Computed values

compound	system	functional	remark	q_Bader of the reacting C atom at the transition state [e]	q_Bader of the reacting H atom at the transition state [e]
bare Ru(0001)	reaction Ru(EtCp)2 → C14H17Ru* + H* (by C-H scission; Ru(EtCp)2 = bis(ethylcyclopentadienyl)ruthenium) at a full inhibitor layer of CF3COOH (bound by CF3COOH → C2O2F3* + ½ H2; 6.3 per nm²), less one molecule per cell,, 1.57 nm² cell	r2SCAN+rVV10	the inhibitors move aside, over an unknown barrier	-0.17	-0.10